DFT results

r2SCAN+rVV10//rev-vdW-DF2 run on reaction Ru(PhEt)(chd)* + O* → Ru(chd)* + cyclo[C(CH2CH3)(O)CHCHCHCHCH]* on Ru(0001) precovered with 5.0 O per nm², 1.59 nm² cell, PhEt: ethylbenzene, chd: 1,3-cyclohexadiene (remark: the same calculation in rev-vdW-DF2 missed its lab check on clean surfaces' barriers; the clean surface's value is doubtful; only an estimate, as no saddle converged; the clean surface's cell may differ in width) finished: E_TS(covered) − E_TS(clean), both relative to the gas phase = 0.97 eV
optB88-vdW//rev-vdW-DF2 run on *Ir(CH₂CHCH₂)(CO)₃ → *Ir(CH₂CHCH₂)(CO)₂ + *CO on Ir(111) (CO precoverage 5.6 nm⁻²), 1.61 nm² cell (remark: the same calculation in rev-vdW-DF2 missed its lab check on clean surfaces' barriers; the barrier may be far too high, as the path may not begin at the reactant's lowest pose; the clean surface's value is doubtful; it binds differently on the clean surface) finished: E_TS(covered) − E_TS(clean), both relative to the gas phase = 1.47 eV
rev-vdW-DF2 run on reaction TiCpCl3* → TiCpCl2* + Cl* on Al-terminated Al3Ti(110) precovered with 7.1 CH3 per nm², 1.4 nm² cell (remark: this method missed its lab check on clean surfaces' barriers; the layer has a lower arrangement that the search missed; the saddle has no imaginary mode on a rigid slab; the program warned about an electronic state; the search may have missed a lower arrangement of the layer; the layer is metastable; it binds differently on the clean surface) finished: E_TS(covered) − E_TS(clean), both relative to the gas phase = 1.14 eV
RPBE//rev-vdW-DF2 run on reaction SiH2Cl2* → SiHCl2* + H* on Si-terminated PtSi(011) (axes b < a < c) precovered with 3.8 CH2CHCH2 per nm², 1.58 nm² cell (remark: it binds differently on the clean surface) finished: E_TS(covered) − E_TS(clean), both relative to the gas phase = 0.99 eV
optB88-vdW//rev-vdW-DF2 run on splitting of surface-bound SiH₃N(CH₃)₂ into surface-bound SiH₂N(CH₃)₂ and H on the Ni/Si-terminated (111) face of NiSi already carrying 2.6 PF₃ adsorbates per square nanometer, 1.16 nm² cell (remark: the same calculation in rev-vdW-DF2 missed its lab check on clean surfaces' barriers; the saddle has no imaginary mode on a rigid slab; the layer rearranges into a higher form than its reference, and a lower one may exist; it binds differently on the clean surface; the clean surface's value is doubtful) finished: E_TS(covered) − E_TS(clean), both relative to the gas phase = 0.38 eV
RPBE//rev-vdW-DF2 run on Al(CH₃)₂Cl(ads) → Al(CH₃)Cl(ads) + CH₃(ads) on the Al-terminated (110) surface of Al₃Ta at a N(CH₃)₂ precoverage of 3.6 nm⁻², 1.4 nm² cell (remark: the layer rearranges into a higher form than its reference, and a lower one may exist; the clean surface was searched harder than the layer; the clean surface's value is doubtful) finished: E_TS(covered) − E_TS(clean), both relative to the gas phase = 1.84 eV
RPBE//rev-vdW-DF2 run on conversion of the adsorbed copper complex Cu(dmap)2 into Cu(CH₃N(CH₃)CH₂CH(CH₂)O)(dmap)* + H* on Al-terminated θ-CuAl₂(001) bearing 2.7 CH₃CH(CH₂)CH₃ per nm², 1.83 nm² cell, dmap: 1-dimethylamino-2-propoxide (remark: the surface itself rearranges; the layer rearranges into a higher form than its reference, and a lower one may exist; the search may have missed a lower arrangement of the layer; it binds differently on the clean surface) finished: E_TS(covered) − E_TS(clean), both relative to the gas phase = 2.61 eV
r2SCAN+rVV10//rev-vdW-DF2 run on reaction Si3H8* → SiH3SiH2* + SiH3* on Si-terminated IrSi(011) (axes b < a < c) precovered with 5.1 F per nm², 1.57 nm² cell (remark: the same calculation in rev-vdW-DF2 missed its lab check on clean surfaces' barriers; the surface itself rearranges; only an estimate, as no saddle converged; the clean surface's value is doubtful; further bonds break past the saddle) finished: E_TS(covered) − E_TS(clean), both relative to the gas phase = -0.03 eV
r2SCAN+rVV10//rev-vdW-DF2 run on cleavage of SiH₄* into SiH₃* and H* on CsCl-structured RuSi(110) with Ru/Si termination and 13.4 preadsorbed O per nm², 0.97 nm² cell (remark: the same calculation in rev-vdW-DF2 missed its lab check on clean surfaces' barriers; the layer has a lower arrangement that the search missed; the surface itself rearranges; counts from the reactant's rearranged layer; the top may be too high, as its layer is in a higher form than the reactant's; may include a further rebuilding of the surface; DFT didn't follow the whole path; an earlier saddle may be higher; it binds differently on the clean surface) finished: E_TS(covered) − E_TS(clean), both relative to the gas phase = 1.35 eV
optB88-vdW//rev-vdW-DF2 run on reaction ScBr3* + Al* → ScBr2* + AlBr* on Al/Sc-terminated Al3Sc(111) precovered with 16.4 Al per nm², 1.16 nm² cell (remark: the same calculation in rev-vdW-DF2 missed its lab check on clean surfaces' barriers; the surface itself rearranges; the layer rearranges into a lower form than its reference) finished: E_TS(covered) − E_TS(clean), both relative to the gas phase = 0.12 eV
r2SCAN+rVV10//rev-vdW-DF2 run on reaction Al(CH3)2Cl* → Al(CH3)2* + Cl* on Al-terminated γ-TiAl(110) precovered with 8.8 CH3 per nm², 1.37 nm² cell (remark: the same calculation in rev-vdW-DF2 missed its lab check on clean surfaces' barriers; the layer has a lower arrangement that the search missed; the barrier may be too high, as the path starts above the reactants' lowest state; the saddle has no imaginary mode on a rigid slab; the surface itself rearranges; counts from the reactant's rearranged layer; the top may be too high, as its layer is in a higher form than the reactant's; the search may have missed a lower arrangement of the layer; may include a further rebuilding of the surface; the layer is metastable; the slab's lower magnetic state isn't used; it binds differently on the clean surface) finished: E_TS(covered) − E_TS(clean), both relative to the gas phase = 1.95 eV
r2SCAN+rVV10//rev-vdW-DF2 run on reaction CH3OH* → CH3* + OH* on Rh(111) precovered with 1.3 hfac per nm², 1.57 nm² cell, hfac: hexafluoroacetylacetonate (remark: the same calculation in rev-vdW-DF2 missed its lab check on clean surfaces' barriers; the barrier may be too high, as the path starts above the reactants' lowest state; the slab's lower magnetic state isn't used; the clean surface's cell may differ in width) finished: E_TS(covered) − E_TS(clean), both relative to the gas phase = -0.17 eV
RPBE//rev-vdW-DF2 run on reaction SiHCl3* → SiHCl2* + Cl* on Si-terminated tetragonal MoSi2(112) precovered with 3.6 (Cp) per nm², 1.65 nm² cell (remark: the barrier may be too high, as the path starts above the reactants' lowest state; the layer rearranges into a higher form than its reference, and a lower one may exist; the search may have missed a lower arrangement of the layer; DFT didn't follow the whole path; the clean surface's cell may differ in width) finished: E_TS(covered) − E_TS(clean), both relative to the gas phase = 2.28 eV
optB88-vdW//rev-vdW-DF2 run on surface step TiF₄* + H* → TiF₃* + HF* on the Si-terminated (111) surface of C54 TiSi₂ with 17.6 pre-adsorbed H per nm², 1.36 nm² cell (remark: the same calculation in rev-vdW-DF2 missed its lab check on clean surfaces' barriers; the layer has a lower arrangement that the search missed; the barrier may be too high, as the path starts above the reactants' lowest state; the surface itself rearranges; the layer rearranges into a higher form than its reference, and a lower one may exist; the search may have missed a lower arrangement of the layer; may include a further rebuilding of the surface; a lower path, on which other bonds change too, may exist; the clean surface's value is doubtful; the barrier may be too low, as DFT didn't follow the whole path; it binds differently on the clean surface) finished: E_TS(covered) − E_TS(clean), both relative to the gas phase = 1.43 eV
r2SCAN+rVV10//rev-vdW-DF2 run on AlH(CH₃)₂(ads) → Al(CH₃)₂(ads) + H(ads) on iPr-amd-precovered (1.2 nm⁻²) Al/Ni-terminated NiAl(110), 1.64 nm² cell, iPr-amd: N,N'-diisopropylacetamidinate (remark: the same calculation in rev-vdW-DF2 missed its lab check on clean surfaces' barriers; the clean surface's cell may differ in width) finished: E_TS(covered) − E_TS(clean), both relative to the gas phase = 0.11 eV
optB88-vdW//rev-vdW-DF2 run on HI(ads) → H(ads) + I(ads) over Mo(110) at 3.6 nm⁻² PF₃ precoverage, 1.12 nm² cell (remark: the same calculation in rev-vdW-DF2 missed its lab check on clean surfaces' barriers; the clean surface was searched harder than the layer; the saddle is mainly another motion than the bond's breaking; the clean surface's value is doubtful) finished: E_TS(covered) − E_TS(clean), both relative to the gas phase = -0.15 eV
RPBE//rev-vdW-DF2 run on the reaction SiH3N(CH3)2* → SiH2N(CH3)2* + H* on Si-terminated TaSi2(10-12) precovered with 6.5 I per nm², 1.53 nm² cell (remark: the surface itself rearranges; the search may have missed a lower arrangement of the layer; it binds differently on the clean surface) finished: E_TS(covered) − E_TS(clean), both relative to the gas phase = 3.69 eV
RPBE//rev-vdW-DF2 run on splitting of surface-bound CH₂CHCH₂ into surface-bound CH₂CHCH and H on the Al/Rh-terminated (110) face of RhAl already carrying 5.9 AlCl adsorbates per square nanometer, 1.01 nm² cell (remark: a lower path, on which other bonds change too, may exist; only an estimate, as no saddle converged) finished: E_TS(covered) − E_TS(clean), both relative to the gas phase = 1.59 eV
RPBE//rev-vdW-DF2 run on the reaction Si2H6* + Br* → SiH3SiH2* + HBr* on Si-terminated Mo3Si(110) precovered with 7.4 Br per nm², 1.35 nm² cell (remark: the layer rearranges into a higher form than its reference, and a lower one may exist; the barrier may be too low, as DFT didn't follow the whole path; it binds differently on the clean surface) finished: E_TS(covered) − E_TS(clean), both relative to the gas phase = 3.56 eV
r2SCAN+rVV10//rev-vdW-DF2 run on Si₃H₈* dissociation into SiH₃SiH₂SiH₂* and H* on the Si-terminated (112) surface of tetragonal WSi₂ with 14.5 preadsorbed F atoms per nm², 1.24 nm² cell (remark: the same calculation in rev-vdW-DF2 missed its lab check on clean surfaces' barriers; the layer has a lower arrangement that the search missed; the surface itself rearranges; counts from the reactant's rearranged layer; the top may be too high, as its layer is in a higher form than the reactant's; may include a further rebuilding of the surface; it binds differently on the clean surface) finished: E_TS(covered) − E_TS(clean), both relative to the gas phase = 1.48 eV
RPBE//rev-vdW-DF2 run on the reaction SiH3CH3* → SiH2CH3* + H* on Si-terminated NbSi2(10-12) precovered with 7.8 CH3 per nm², 1.53 nm² cell (remark: the barrier may be far too high, as the path may not begin at the reactant's lowest pose; the surface itself rearranges; the layer rearranges into a higher form than its reference, and a lower one may exist; may include a further rebuilding of the surface; it binds differently on the clean surface) finished: E_TS(covered) − E_TS(clean), both relative to the gas phase = 1.32 eV